First-principles data

compound & space group & functional & electronic DOS in a window of about ±0.2 eV centered on the Fermi energy [states/eV per atom] \\
\hline
Ta$_{3}$TiW$_{2}$C$_{3}$ & #156 & GGA-PBEsol & 0.493 \\